Calculated properties

With r²SCAN+rVV10, we obtain for a nickel-on-ruthenium substitution in WMoRu₃Co₃ (space group P6̄m2) (sublattice concentration 1/9) an energy of substitution of -0.15 eV.

With GGA-PBEsol, we obtain for CsHg₂TlTe₂Se₂ (space group C2) (remark: doubtful: two programs disagree under PBEsol) a direction-averaged hole mass m_h (harmonic mean) of 0.825 m0.

With PET-MAD-S 1.6 (machine-learned potential), we obtain for a copper-on-gold substitution in AuAg₃ (space group I4/mmm) (sublattice concentration 1/8) an energy of substitution of 0.57 eV.

With GGA-PBEsol, we obtain for Mg₂Pt₄Pd₂B (space group I4/mmm) an average volume per atom of 14.4 Å^3/atom.

With r²SCAN-L, we obtain for the (110) surface of MoRh3Al2 (space group P4/mmm) (8.1 Å film) an electron work function of 4.63 eV.

With WC, we obtain for a neutral tellurium-on-titanium antisite (7-fold site) in Ti₃VTe₆ (space group R3̄) (30-atom simulation cell) a density of states within about 0.4 eV of the Fermi energy of 0.722 states/eV per atom, a spin polarization near the Fermi level of 22.30 %, a M_tot per cell of 8.629 Bohr magnetons and a largest local spin magnetic moment μ_spin of 2.203 Bohr magnetons.

Calculations on the (112̄0) surface of NaBC (space group P6₃/mmc) (film thickness 8.4 Å) with HSE06 yield an E_surf of 1.45 J m-2.

With PBEsol+DMFT, we obtain for a vanadium-on-cadmium substitution in cadmium germanium phosphide chalcopyrite (x_V = 10%) a largest local d moment surviving at long times in the paramagnet of 2.826 Bohr magnetons and a largest unscreened (instantaneous) d-shell local moment of 3.048 Bohr magnetons.

Calculations on epsilon-dititanium nitride with LDA yield a density of states within about 0.4 eV of the Fermi energy of 0.534 states/eV per atom.

With sX-LDA, we obtain for BeZnS2 (space group Pmn21) a computed energy band gap of 3.41 eV.

With WC, we obtain for Pb₃S₂I₂ (space group C2/m) a computed energy band gap of 1.37 eV.

Calculations on K2RuF6 (space group P-3m1) with HSE06 yield a largest local spin magnetic moment μ_spin of 1.661 Bohr magnetons.

Calculations on a (110)-oriented film of NiAlP (thickness ≈ 12 Å, indices referred to the ordered cell, Ga substituted for the outermost Al) with PBEsol+DMFT yield a largest local d moment surviving at long times in the paramagnet of 0.095 Bohr magnetons, a largest unscreened (instantaneous) d-shell local moment of 0.979 Bohr magnetons and a m*/m_band of 1.148.

With r²SCAN+SOC, we obtain for the (100) surface of BaCu2P2 (space group I4/mmm) (7.9 Å film) (remark: doubtful) a density of states within about 0.2 eV of the Fermi energy of 0.487 states/eV per atom.

Calculations on Ag2GaAl4 (space group R-3m) with SevenNet-0 (machine-learned potential) yield a bulk modulus of 77 GPa.

With MACE-MPA-0 (machine-learned potential), we obtain for MgZn2Cd3SeSTe4 (space group Cm) a speed of sound (shear waves, polycrystal) of 1.737 km/s and an elastic Debye temperature θ_D of 184.8 K.

Calculations on a neutral S-on-Ga antisite (next to 1 Ga, 2 S and 1 Se) in a sheet of Ga2SeS (32-atom cell) with PBEsol+D3 (remark: doubtful) yield a VBM depth below vacuum of 5.52 eV.

With HSE06, we obtain for the (101̄0) surface of TaPd₃ (space group P6₃/mmc) (film thickness 14.2 Å) (remark: doubtful: it includes the strain energy of another functional's geometry) an E_surf of 1.76 J m-2.

Calculations on the (110) surface of PdPt₃Ge₂ (space group Pmc2₁) (film thickness 9.9 Å) with EV93 yield a density of states within about 0.2 eV of the Fermi energy of 0.359 states/eV per atom.

With DD-RSH-CAM, we obtain for Mo substituting for Ta (site 1 of 2) in Ta2NbVO10 (space group Amm2) (1 in 4) a computed E_LUMO − E_HOMO of 1.712 eV, a M_tot per cell of 1 Bohr magnetons and a largest local spin magnetic moment μ_spin of 0.541 Bohr magnetons.

With r²SCAN+D3(BJ), we obtain for a neutral missing selenium atom (next to 1 Hf and 2 Zr) in Hf₃ZrS₆Se₂ (space group Pm) (24-atom simulation cell) (remark: doubtful: the moment doesn't fit the electron count, so bands are partly filled on this k-mesh) a M_tot per cell of 1.775 Bohr magnetons and a largest local spin magnetic moment μ_spin of 0.283 Bohr magnetons.

With PBEsol+D3(BJ), we obtain for a bismuth-on-tellurium substitution (site 1 of 2) in CdZn₅S₄Te₂ (space group P3m1) (sublattice concentration 1/8) (remark: doubtful: the moment doesn't fit the electron count, so bands are partly filled on this k-mesh) a M_tot per cell of 0.678 Bohr magnetons and a largest local spin magnetic moment μ_spin of 0.126 Bohr magnetons.

With SCAN+rVV10, we obtain for trivanadium tetrasulfide (space group C2/m) (remark: not the ground state) a density of states within about 0.2 eV of the Fermi energy of 0.268 states/eV per atom, a spin polarization near the Fermi level of 21.07 % and a largest local spin magnetic moment μ_spin of 1.825 Bohr magnetons.

Calculations on Ti4FeRh (space group P4/mmm) with PET-OMat-S (machine-learned potential) yield an enthalpy of formation of -0.43 eV atom⁻¹.